Calculated properties

CoSi₂ [Fm-3m], solute Sn atoms, element-rich limits at μi = μi(pure element) or where a vacancy formation energy reaches zero, other compounds neglected by PBEsol on r²SCAN geometries (remark: not checked against measurements) → equilibrium interstitial diffusion activation energy Q in the Co-rich limit, measured from its lowest-energy site 4.70 eV, equilibrium interstitial diffusion activation energy Q in the Si-rich limit, measured from its lowest-energy site 3.83 eV
SiO₂ (amorphous), reaction Si-O + CH3OH → Si-OCH3 + H-O of one molecule with one Si-O bond, one bond chosen as representative, 1.63 Å long, coordination 4 O at the attacked Si and 2 Si at the leaving O, angle at that O 126° by r²SCAN on r²SCAN+rVV10 geometries (remark: not checked against measurements; a learned potential made the glass) → energy of the pre-reaction complex relative to the gas-phase molecule and the bare glass 0.51 eV
In2O3 (Ia-3) with Cl on 4.17% of the O sites (1.9×10²¹ cm⁻³), periodic array of neutral dopants, at the undoped r2SCAN lattice, no spin-orbit coupling by LAK on r²SCAN geometries (remark: not checked against measurements) → number of free electrons per dopant atom 1
the gas-phase reaction Si(vinyl)F3 → SiHF3 + C2H2 by transition-state theory on ωB97M-V//PBE0-D3(BJ) (remark: not checked against measurements) → log10 of the high-pressure-limit unimolecular rate constant k∞ in s⁻¹ at 200 °C -28.7, log10 of the high-pressure-limit unimolecular rate constant k∞ in s⁻¹ at 300 °C -21.3, log10 of the high-pressure-limit unimolecular rate constant k∞ in s⁻¹ at 400 °C -16.1
gas-phase dissociative ionization e⁻ + IrMeCl2 → IrMeCl⁺ + Cl + 2 e⁻ by r²SCAN-D4//ωB97X-D3(BJ) (remark: not checked against measurements) → thermochemical threshold at 0 K 12.34 eV
amorphous indium zinc oxide with an atomic In:Zn ratio of 5:1, Zn atom (bonded to 4 O; 2.02 Å from the defect) at an O vacancy (charge +2; the missing O was bonded to 2 In and 1 Zn; nearest metals In at 1.9 Å, Zn at 2.0 Å, In at 2.2 Å, In at 3.0 Å and In at 3.2 Å) by LAK on r²SCAN geometries (remark: such values missed their lab check; a learned potential made the glass; the structure isn't a minimum in HSE06) → nuclear quadrupole coupling constant C_Q of ⁶⁷Zn -25.3 MHz
Pca21-phase Hf₀.₅Zr₀.₅O₂ doped with 3.12% La and 3.12% Y (cation-site basis) and containing 1.56% compensating O vacancies (O-site basis), unstressed, one Hf₁₅Zr₁₅LaYO₆₃ SQS, uniform polarization inversion, SA-type oxygen displacement across the cation planes, Pbcm structure on the path by r²SCAN+rVV10 → average anion displacement during polarization switching, measured against the cations 0.697 Å, effective charge of an anion over its travel -2.03 e
amorphous gallium zinc oxide with an atomic Ga:Zn ratio of 1:5, Ga atom (bonded to 4 O at 1.81 to 1.91 Å), quenched, defect-free, sample ID 1 by HSE06 on r²SCAN geometries (remark: such values missed their lab check; a learned potential made the glass) → ⁷¹Ga quadrupolar coupling constant C_Q 15.1 MHz